Computed values

At the PBE+D4 level, CdMg2Zn2O5 (space group Cm) (remark: doubtful: it includes the strain energy of another functional's geometry) shows an energy relative to the composition-weighted average of CdZn₄O₅ and CdMg₄O₅ in their Cm forms of -26.65 meV/atom.